First-principles data

Calculations on a 6-layer stack of WSe2 in AbA BcB CaC BcB CaC AbA stacking (sites lettered from the bottom, anions in capitals) with LDA (remark: not checked against measurements; the LDA lacks long-range dispersion) yield an Eb per interface of 12.44 meV Å⁻².